DFT-HSE06 run on AsRuSe(0 1 0) surface in P21/c, No. 14, 9.1 Å film finished: ionisation energy = 4.71 eV
TASK run on cesium potassium bromide (CsK2Br3) in Immm, No. 71, (0 1 0) surface plane, 3.4 Å film finished: ionisation energy = 5.94 eV
HLE17 run on scandium zirconium oxide (Sc2Zr2O7) in C2/m, No. 12, (0 1 0) surface plane, 8.9 Å film finished: ionisation energy = 8.43 eV
DFT-PBEsol run on In2GaAl2As5 in C2, (100) surface, 13.9 Å film finished: ionisation energy = 4.70 eV
DFT-PBEsol run on ZrGe2O6, (10-11) film, about 12 Å thick (on the ordered crystal's own axes), with Se for the outermost O finished: ionisation energy = 6.10 eV
r2SCAN+D3(BJ) run on BrRhTe in C2/m, No. 12, sheet, 2 layers finished: ionisation energy = 5.44 eV
DFT-HSE06 run on Cd2HgSSe2(11-20) surface in P3m1, No. 156, 4.3 Å film finished: ionisation energy = 6.19 eV
DFT-HSE06 run on rubidium sodium tantalum selenide (RbNa2TaSe4) in I-42m, No. 121, (1 0 0) surface plane, 15.1 Å film finished: ionisation energy = 6.32 eV